With rev-vdW-DF2, we obtain for Al(CH₃CH(CH₂)CH₃)3Br* + TaBr₄* → Al(CH₃CH(CH₂)CH₃)2Br* + Ta(CH₃CH(CH₂)CH₃)Br₄* on the Al-terminated Al₃Ta(110) surface (remark: a much lower path may exist) a Al-C distance in the transition state (breaking bond) of 3.26 Å, a C-Ta distance in the transition state (forming bond) of 3.09 Å, a magnitude of the transition state's imaginary frequency (rigid slab) of 45 cm-1, a net Bader charge on the adsorbate in the transition state of -2.43 e and a zero-point correction to the forward barrier of 0.05 eV.
With rev-vdW-DF2, we obtain for the surface step AlH(CH₃)₂* → AlH(CH₃)* + CH₃* on Al-terminated θ-CuAl₂(001) with a preadsorbed dmap coverage of 2.2 nm⁻² (1.83 nm² cell, dmap: 1-dimethylamino-2-propoxide) (remark: the surface itself rearranges; the layer rearranges into a higher form than its reference, and a lower one may exist) a Al-C distance in the transition state (breaking bond) of 2.50 Å, a magnitude of the transition state's imaginary frequency (rigid slab) of 153 cm-1, a net Bader charge on the adsorbate in the transition state of -1.36 e and a zero-point correction to the forward barrier of -0.06 eV.
With rev-vdW-DF2, we obtain for the reaction Al(CH₃CH(CH₂)CH₃)Br* → AlBr* + CH₃CH(CH₂)CH₃* on Al-terminated D023-ZrAl₃(110) a Al-C distance in the transition state (breaking bond) of 2.44 Å, a magnitude of the transition state's imaginary frequency (rigid slab) of 28 cm-1, a net Bader charge on the adsorbate in the transition state of -0.82 e and a zero-point correction to the forward barrier of -0.02 eV.